Calculated properties

Task: estimate the r²SCAN result for ordered SnSe₀.₅Te₀.₅ (P4/nmm) (same cell size and shape as Pb₂SeTe).
Answer: calculated Eg 0.41 eV

Task: estimate the PET-OMAD-S (machine-learned potential) result for chalcopyrite CuBSe₂.
Answer: VRH shear modulus G 49.50 GPa, E_VRH 126.7 GPa, C11 146.3 GPa, C12 74.32 GPa, C13 73.27 GPa and C33 130.8 GPa

Q: What does vdW-DF3-opt2 give for ordered LiCl₀.₅Br₀.₅ (P-4m2) (pressurized to 0.5 GPa)?
A: The cell volume per atom is 22.0 Å3/atom.

Q: What does HSE12 give for O5 Pb2 W1 (C2/c)?
A: The vt (polycrystal) is 1.887 km s⁻¹ and the Debye temperature derived from elastic moduli is 254.6 K.

Task: estimate the DD-r²SCANH result for ordered Cs₀.₅K₀.₅Br₀.₅I₀.₅ (R3m) (+1% uniaxial strain parallel to [0001]).
Answer: calculated direct band gap 6.524 eV

Q: What does PET-MAD-S 1.6+D3(BJ) (machine-learned potential) give for Ga8Sb7As (F-43m)?
A: The GaAs–GaSb mixing energy (F-43m endmembers as reference) is 11.92 meV per atom.

Q: What does HSE06 give for half-Heusler TiPtGe (F-43m)?
A: The calculated Eg is 1.64 eV.

Task: estimate the WC result for Mo1 Ru1 Ti2 (Fm-3m).
Answer: mean density of states in a window of roughly ±0.2 eV centred on EF 0.947 states/eV per atom, average Fermi velocity 4.800 10⁵ m/s, VRH shear modulus G 74.14 GPa, E_VRH 198.9 GPa, C11 349.2 GPa and C12 138.7 GPa

Task: estimate the HSE06 result for HP-clinoenstatite magnesium metasilicate (-2.25% (001) biaxial strain, out-of-plane dimension fixed).
Answer: avg. NN distance rNN 1.686 Å, smallest first-neighbour distance of oxygen 1.577 Å and d_max from O to its first coordination shell 1.672 Å

Task: estimate the r²SCAN result for C2 Nb1 Si1 Ta2 (I4mm).
Answer: cell volume per atom 14.1 Å3/atom

Task: estimate the PBEsol result for Mn3 Mo1 (Immm) (-2.4% isotropic strain within the (001) plane).
Answer: d_max from Mo to its first coordination shell 2.982 Å and strain perpendicular to the (001) plane 2.509 %

Task: estimate the rSCAN result for Mg1 Pt1 Sc1 Zn1 (P4mm).
Answer: cell volume per atom 17.4 Å3/atom